perite BiClO$_2$Pb | r2SCAN | mean Bader basin volume (Pb): 22.1 Å³ | mean Bader basin volume (Bi): 20.5 Å³ | mean Bader basin volume (O): 13.4 Å³ | mean Bader basin volume (Cl): 29.4 Å³
Y3Co8Ga (R3m) | r2SCAN | mean Bader basin volume (Y): 14.1 Å³ | mean Bader basin volume (Co): 14.8 Å³ | mean Bader basin volume (Ga): 16.9 Å³
Cr-Ni-Ru compound CrNiRu$_3$ (P2$_1$/m, monoclinic) | r2SCAN | mean Bader basin volume (Cr): 9.5 Å³ | mean Bader basin volume (Ni): 10.8 Å³ | mean Bader basin volume (Ru): 14.5 Å³
Ba-Mg-Ag compound BaMg$_3$Ag$_2$ (C2/m, monoclinic) | r2SCAN | mean Bader basin volume (Ba): 31.9 Å³ | mean Bader basin volume (Mg): 11.7 Å³ | mean Bader basin volume (Ag): 45.9 Å³
tantalum palladium germanide (TaPdGe) (Pnma, orthorhombic) | r2SCAN | mean Bader basin volume (Ta): 15.3 Å³ | mean Bader basin volume (Pd): 16.7 Å³ | mean Bader basin volume (Ge): 15.3 Å³
monoclinic UPb2Cl8 (C2/m) | r2SCAN+rVV10 | mean Bader basin volume (Pb): 23.8 Å³ | mean Bader basin volume (U): 19.1 Å³ | mean Bader basin volume (Cl): 32.0 Å³
CMg$_2$NTi$_4$ (P-3m1, trigonal) | r2SCAN | mean Bader basin volume (Mg): 9.8 Å³ | mean Bader basin volume (Ti): 17.8 Å³ | mean Bader basin volume (C): 17.3 Å³ | mean Bader basin volume (N): 12.1 Å³
silver magnesium indium fluoride (AgMgInF$_6$) (P4$_2$nm, tetragonal) | r2SCAN | mean Bader basin volume (Ag): 19.1 Å³ | mean Bader basin volume (Mg): 4.6 Å³ | mean Bader basin volume (In): 11.4 Å³ | mean Bader basin volume (F): 14.9 Å³
FrHS (I4/m, tetragonal) | r2SCAN+rVV10 | mean Bader basin volume (Fr): 39.9 Å³ | mean Bader basin volume (H): 6.0 Å³ | mean Bader basin volume (S): 34.3 Å³
Ba3Zn8 (Immm) | r2SCAN | mean Bader basin volume (Ba): 28.8 Å³ | mean Bader basin volume (Zn): 24.0 Å³
strontium iridium arsenide (SrIrAs$_2$) (R-3m, rhombohedral) | r2SCAN | mean Bader basin volume (Sr): 18.5 Å³ | mean Bader basin volume (Ir): 21.8 Å³ | mean Bader basin volume (As): 22.2 Å³
Rb2UBr6 (P21/c) | r2SCAN+U | mean Bader basin volume (Rb): 29.9 Å³ | mean Bader basin volume (U): 20.0 Å³ | mean Bader basin volume (Br): 43.5 Å³
zirconium copper silicide (ZrCu$_3$Si$_2$) (C2/m, monoclinic) | r2SCAN | mean Bader basin volume (Zr): 14.5 Å³ | mean Bader basin volume (Cu): 12.5 Å³ | mean Bader basin volume (Si): 16.0 Å³
thallium bismuth titanium telluride (Tl$_3$Bi$_2$TiTe$_6$) (C2/m, monoclinic) | r2SCAN+rVV10 | mean Bader basin volume (Tl): 31.7 Å³ | mean Bader basin volume (Bi): 26.6 Å³ | mean Bader basin volume (Ti): 12.7 Å³ | mean Bader basin volume (Te): 39.2 Å³
neodymium selenide (NdSe$_2$) (P2$_1$/c, monoclinic) | r2SCAN+rVV10 | mean Bader basin volume (Nd): 19.0 Å³ | mean Bader basin volume (Se): 27.6 Å³
Ba2In2Sb3 (C2/m) | r2SCAN+rVV10 | mean Bader basin volume (Ba): 29.9 Å³ | mean Bader basin volume (In): 27.9 Å³ | mean Bader basin volume (Sb): 44.4 Å³
Sc-Rh-Ag compound Sc$_4$RhAg (F-43m, cubic) | r2SCAN | mean Bader basin volume (Sc): 14.4 Å³ | mean Bader basin volume (Rh): 32.9 Å³ | mean Bader basin volume (Ag): 29.9 Å³
K3Fe2(PO4)3 (C2/c) | r2SCAN+U | mean Bader basin volume (K): 20.2 Å³ | mean Bader basin volume (Fe): 8.3 Å³ | mean Bader basin volume (P): 2.8 Å³ | mean Bader basin volume (O): 16.2 Å³
barium lanthanum tantalum oxide (Ba$_4$LaTa$_3$O$_{12}$) (Im-3m, cubic) | r2SCAN | mean Bader basin volume (Ba): 22.9 Å³ | mean Bader basin volume (La): 16.4 Å³ | mean Bader basin volume (Ta): 9.9 Å³ | mean Bader basin volume (O): 13.6 Å³
Sc-Ag-Sn compound ScAg$_4$Sn (P6/mmm, hexagonal) | r2SCAN | mean Bader basin volume (Sc): 11.9 Å³ | mean Bader basin volume (Ag): 20.0 Å³ | mean Bader basin volume (Sn): 24.2 Å³
AcNaO$_8$S$_2$ (P-1, triclinic) | r2SCAN | mean Bader basin volume (Na): 9.2 Å³ | mean Bader basin volume (Ac): 20.4 Å³ | mean Bader basin volume (S): 3.4 Å³ | mean Bader basin volume (O): 15.4 Å³
Ba$_4$Cu$_3$O$_6$Se (Im-3m, cubic) | r2SCAN | mean Bader basin volume (Ba): 23.3 Å³ | mean Bader basin volume (Cu): 12.0 Å³ | mean Bader basin volume (O): 12.5 Å³ | mean Bader basin volume (Se): 36.8 Å³
lanthanum manganese silicide (LaMn$_9$Si$_4$) (I4/mcm, tetragonal) | r2SCAN | mean Bader basin volume (La): 21.3 Å³ | mean Bader basin volume (Mn): 12.6 Å³ | mean Bader basin volume (Si): 16.9 Å³
δ-H$_2$Ti (Fm-3m, cubic) | r2SCAN | mean Bader basin volume (Ti): 9.6 Å³ | mean Bader basin volume (H): 5.9 Å³
strontium copper phosphide (Sr$_2$CuP$_2$) (C2/m, monoclinic) | r2SCAN | mean Bader basin volume (Sr): 19.2 Å³ | mean Bader basin volume (Cu): 17.3 Å³ | mean Bader basin volume (P): 29.6 Å³
lithium barium mercury fluoride (LiBaHgF$_6$) (P312, trigonal) | r2SCAN | mean Bader basin volume (Li): 3.0 Å³ | mean Bader basin volume (Ba): 26.4 Å³ | mean Bader basin volume (Hg): 16.1 Å³ | mean Bader basin volume (F): 16.6 Å³
Ta-Ni-Ga compound Ta$_2$NiGa$_3$ (P6$_3$/mmc, hexagonal) | r2SCAN | mean Bader basin volume (Ta): 16.2 Å³ | mean Bader basin volume (Ni): 13.1 Å³ | mean Bader basin volume (Ga): 13.6 Å³
La6InGa5 (Immm) | r2SCAN | mean Bader basin volume (La): 25.1 Å³ | mean Bader basin volume (In): 32.5 Å³ | mean Bader basin volume (Ga): 29.6 Å³
C$_{18}$H$_{12}$Br$_2$N$_2$Pd (P-1, triclinic) | r2SCAN+rVV10 | mean Bader basin volume (N): 12.1 Å³ | mean Bader basin volume (H): 6.2 Å³ | mean Bader basin volume (Pd): 20.4 Å³ | mean Bader basin volume (C): 10.5 Å³ | mean Bader basin volume (Br): 37.8 Å³
Ag-Au-Cd compound AgAuCd$_2$ (Fm-3m, cubic) | r2SCAN | mean Bader basin volume (Ag): 18.4 Å³ | mean Bader basin volume (Au): 22.5 Å³ | mean Bader basin volume (Cd): 17.0 Å³
BaMnFeAs2 (I-4m2) | r2SCAN | mean Bader basin volume (Ba): 27.0 Å³ | mean Bader basin volume (Mn): 13.4 Å³ | mean Bader basin volume (Fe): 14.1 Å³ | mean Bader basin volume (As): 28.6 Å³
thallium lead telluride (Tl$_2$Pb$_2$Te$_3$) (C2/m, monoclinic) | r2SCAN+rVV10 | mean Bader basin volume (Tl): 33.5 Å³ | mean Bader basin volume (Pb): 30.1 Å³ | mean Bader basin volume (Te): 39.9 Å³